Simulation summary

| crystal | symmetry | system | theory | remark | calculated VBM–CBM gap [eV] |
|---|---|---|---|---|---|
| TiIrO3 | R3c | - | PBEsol+DMFT | - | 0.00 |
| TiCu2Al | P4/mmm | P4/mmm site ordering, fraction of unlike pairs = 67% | BEEF-vdW | - | 0.00 |
| ordered PtS1.6Se0.4 | P-3m1 | at 1.5 gigapascals | TASK | - | 0.40 |
| Sc5GaN6 | C2/m | (001)-plane biaxial strain: +1% | SCAN | - | 0.80 |
| MgTaPdAu | P4mm | - | GGA-PBEsol | - | 0.00 |
| PtN2 | Pa-3 | -1.6% biaxial strain in the (001) plane | r2SCAN+D3(BJ)+SOC | - | 1.87 |
| MgHg4S2Se3 | R3m | on the lattice of MgCd4S2Se3 | HSE | - | 0.38 |
| C4H4TlI3N2 | P-1 | - | HSE06+D3(BJ) | - | 2.83 |
| ordered Ba0.5Sr0.5Pb2O3 | Amm2 | lattice fixed to that of BaSrSn4O6 | DSH | - | 2.32 |
| V2Ir3Zn | P4/mmm | on the lattice of V2Au3Zn | r²SCAN | - | 0.00 |
| Zr3TiO | Pm-3m | - | SCAN | - | 0.00 |
| Pb3SnZnTe5 | R3m | - | HSE | doubtful: so small a gap may close between the k-points | 0.08 |